Calculated properties

With transition-state theory on optB88-vdW//r2SCAN+rVV10, we obtain for the reaction Hf(OiPr)4 → Hf(OiPr)3* + OiPr* (Hf(OiPr)4 = tetraisopropoxohafnium) at a full inhibitor layer of aniline (bound by aniline → C6H6N* + ½ H2; 2.7 per nm²) on clean W(110) (in-plane cell area 1.48 nm², pressure of the gas 10 Pa) (remark: not checked against measurements; the product can fall back, so it assumes a further step that takes 1 s; with estimated vibrations) a log10 of net reaction events per site per second at 150 °C, disregarding competing reactions of -12.8, a log10 of net reaction events per site per second at 250 °C, disregarding competing reactions of -12.2 and a log10 of net reaction events per site per second at 350 °C, disregarding competing reactions of -13.2. Calculations on the reaction [C7H17NO2Si]H* + Hf(NMe2)4 → [C7H17NO2Si]Hf(NMe2)3* + HNMe2 (Hf(NMe2)4 = tetrakis(dimethylamido)hafnium) at a full inhibitor layer of (3-aminopropyl)triethoxysilane (bound by APTES + H* → SiC7H18NO2* + C2H6O; 1.7 per nm²) on OH-terminated amorphous HfO2 (6.7 OH nm⁻²) (in-plane cell area 1.19 nm², pressure of the gas 10 Pa) with transition-state theory on rev-vdW-DF2//r2SCAN+rVV10 (remark: not checked against measurements; one patch of a glass that a learned potential made; with estimated vibrations) yield a log10 of net reaction events per site per second at 150 °C, disregarding competing reactions of -2.5, a log10 of net reaction events per site per second at 250 °C, disregarding competing reactions of -3.4 and a log10 of net reaction events per site per second at 350 °C, disregarding competing reactions of -4.0.